Simulation summary

At the r2SCAN+rVV10 level, Sn(OtBu)4 adsorbed on α-cristobalite SiO2(101) with 4.9 single silanols per nm² (undissociated, 0.61 molecules/nm²) (remark: this method missed its lab check) shows an adsorption energy, negative when adsorption is favourable of -1.23 eV. At the ωB97M-V//r2SCAN+rVV10 level, HfI4 on amorphous Al2O3 with 7.2 OH/nm² (undissociated, 0.90 molecules/nm²) (remark: not checked against measurements; one small patch, and a learned potential made the glass; the surface is metastable, as it has a lower form; a bond of the surface opens) shows an adsorption energy, negative when adsorption is favourable of -2.69 eV. At the vdW-DF2 level, Zr(NMe2)4 adsorbed on Mo(110), with half a layer of O in threefold hollows (2×1) (undissociated, 0.89 molecules/nm²) (remark: not checked against measurements; partly dissociated, with a bond stretched by over 18%) shows an adsorption energy, negative when adsorption is favourable of -2.19 eV. At the rev-vdW-DF2//r2SCAN+rVV10 level, benzotriazole adsorbed on bare Si(100), with buckled dimers (p(2×2)) (undissociated, 0.85 molecules/nm²) (remark: the same calculation in r2SCAN+rVV10 missed its lab check) shows an adsorption energy, negative when adsorption is favourable of -1.97 eV. At the HSE06-D3//r2SCAN+rVV10 level, N2H4 adsorbed on the fluorinated m-HfO2(-111) surface with a surface F density of 18.3 nm⁻² (undissociated, 0.76 molecules/nm²) (remark: not checked against measurements; the surface is metastable, as it has a lower form; a bond of the surface opens) shows an adsorption energy, negative when adsorption is favourable of -1.63 eV. At the rev-vdW-DF2 level, SiF2 over a complete fcc-hollow H adlayer on Ru(0001) (undissociated, 0.99 molecules/nm²) (remark: not checked against measurements; a bond of the surface opens) shows an adsorption energy, negative when adsorption is favourable of -1.88 eV.